{"formula": "monoclinic Pb2ZnO2Br2", "sg": "No. 12", "xc": "r2SCAN+rVV10", "energy above hull (E_hull) [meV/atom]": 17, "atomisation energy per atom [eV/atom]": 3.68, "mass density [g/cc]": 7.51, "formation energy per atom including spin-orbit coupling [eV/atom]": -1.239}
{"formula": "orthorhombic FeNbO4", "sg": "No. 33", "xc": "r2SCAN+U shifted to the HSE06 gap", "refractive index n (λ → ∞)": 2.34, "high-frequency dielectric constant": 5.47, "RI at 589 nm": 2.44, "optical anisotropy Δn in the long-wavelength limit": 0.115, "Δn(589 nm)": 0.139, "reciprocal dispersive power": 17}
{"formula": "monoclinic Ce2Re2Si2C", "sg": "No. 12", "xc": "r²SCAN", "electric field gradient V_zz at Re [×10²¹ V/m²]": -9.65, "Re-site field-gradient asymmetry parameter": 0.23, "magnitude of e²qQ/h at the Re site [MHz]": 452, "highest-frequency Re NQR line [MHz]": 134, "electric field gradient V_zz at Si [×10²¹ V/m²]": 3.65, "Si-site field-gradient asymmetry parameter": 0.40}
{"formula": "rhombohedral SrZr(BO3)2", "sg": "No. 148", "xc": "r²SCAN", "modulus of rigidity (G) [GPa]": 48.4, "elastic modulus [GPa]": 127, "ν": 0.31, "mass density [g/cc]": 4.02, "bulk modulus [GPa]": 102, "universal anisotropy index A^U": 2.0}
{"formula": "triclinic C24H24B2O6", "sg": "No. 2", "xc": "r2SCAN+rVV10", "2p orbital population per C atom (occupied states)": 2.8, "carbon 2p band centre (filled states only, valence band top at zero) [eV]": -5.34, "1s orbital population per H atom (occupied states)": 0.7, "hydrogen 1s band centre (filled states only, valence band top at zero) [eV]": -5.77, "2p orbital population per B atom (occupied states)": 1.3, "boron 2p band centre (filled states only, valence band top at zero) [eV]": -5.83}
{"formula": "Ni3AsSe", "sg": "Pmc21", "xc": "r²SCAN", "volume [Å^3/atom]": 14.8}
{"formula": "triclinic Y4NiCr3O12", "sg": "No. 2", "xc": "r2SCAN+U", "modulus of rigidity (G) [GPa]": 97.7, "elastic modulus [GPa]": 252, "ν": 0.29, "mass density [g/cc]": 5.78, "bulk modulus [GPa]": 198, "universal anisotropy index A^U": 0.11}
{"formula": "tetragonal Hf5FeSb2", "sg": "No. 140", "xc": "r²SCAN", "volume [Å^3/atom]": 20.5}